| Crystal | Symmetry | Case | Method | Remark | Result | experiment |
|---|---|---|---|---|---|---|
| GaTe (gallium(II) telluride) | I4/mcm | - | PBE | - | ΔEf -0.23 eV/atom | GaTe (C2/m): formation enthalpy = -78 kJ/mol, or -0.40421 eV/atom (298 K, calorimetry) |
| Hf2S (dihafnium sulfide) | P63/mmc | v_S (q = 0) defect, 24-atom supercell, S-rich conditions | WC | doubtful: it includes the strain energy of another functional's geometry | formation enthalpy 4.78 eV | - |
| Cu | Fm-3m | neutral C interstitial, 27-atom cell, from the pure elements | PBEsol | - | formation enthalpy 2.82 eV | - |
| CdSnO3 | C2/m | (100) surface, 5.8 Å film | HSE06@PBE | - | ionization potential 8.28 eV | - |
| Al2GaAs3 | P3m1 | As_Al (q = 0) defect (site 2 of 2), supercell size: 24 atoms | HSEsol | doubtful | theoretical widest gap in the density of states around EF 0.207 eV | - |
| ordered InP0.5Sb0.5 | - | film, in (11-20) orientation,, ca. 8 Å thick, in the ordered crystal's own setting, outermost P sites occupied by As | PBEsol | doubtful | average DOS within approximately ±0.2 eV of the Fermi level 0.442 states/eV per atom | - |
| ordered CsSn0.5Ge0.5Cl3 | P4/mmm | - | PBE+D3 | - | atomic volume 32.7 Å³/atom | - |
| Bi2Mg2Ca | P-3m1 | (11-20) surface, 9.6 Å thick layer | PBE | - | conduction band minimum below the vacuum level 3.49 eV | - |
| Zr2HfN3 | P-3m1 | (10-10) surface, 8.3 Å thick layer | LDA | - | average DOS within approximately ±0.2 eV of the Fermi level 0.484 states/eV per atom | - |
| InOBr (indium oxybromide) | Pmmn | atomically thin sheet, 1-layer | HSE06@PBE | - | conduction band minimum below the vacuum level 4.52 eV | - |
| NbP (niobium phosphide) | I41md | (110) surface, 5.9 Å thick layer | PBEsol | - | surface formation energy 2.49 J/m² | - |
| cubic magnesium silicide | - | (111) surface, 11.0 Å thick layer | PBEsol | - | average distance from each atom to its closest neighbor 2.701 Å; extent of the slab's atomic coordinates along the surface normal 8.757 Å; closest atom–atom distance 2.667 Å | - |